First-principles data

[PBEsol] InGaB2Sb4 (Amm2) (remark: without LO-TO splitting): highest Γ-point phonon frequency = 502 cm⁻¹